Simulation summary

Y2Sc3In3N8 [P-4m2], neutral Y-on-In antisite (site 3 of 3), 32-atom cell, from the pure elements by LDA (remark: doubtful: it includes the strain energy of another functional's geometry) -> formation enthalpy -4.54 eV